Computed values

crystal	space group	case	method	result	experimental value
ordered Mg$_{0.2}$Zn$_{0.8}$S$_{0.6}$Se$_{0.4}$	I$\bar{4}$m2, no. 119	in the unit cell of CdZn$_{4}$S$_{3}$Se$_{2}$	HSE06	calculated E$_{gap}$ 3.12 eV	-
Pd2Sn3	P63/mmc	-4.5% biaxial strain in the (10-10) plane, other dimensions held	SevenNet-l3i5 (machine-learned potential)	ΔE vs. the undeformed cell 55.70 meV atom⁻¹; average in-plane stress (tensile positive) -10.20 GPa	-
chalcopyrite CuAlTe$_{2}$	-	-	r²SCAN	calculated minimum vertical band gap 1.667 eV	band gap 2.06 eV (approximate)
Hg$_{3}$Zn$_{4}$Te$_{7}$	R3m, no. 160	-4.5% equibiaxial strain in (0001)	r²SCAN	lattice parameter a 4.257 angstrom; c 79.26 angstrom; ρ 7.035 g/cc; mean NN distance 2.667 angstrom; minimum distance from Te to its nearest neighbors 2.622 angstrom; largest Te–ligand distance in the first coordination shell 2.782 angstrom	-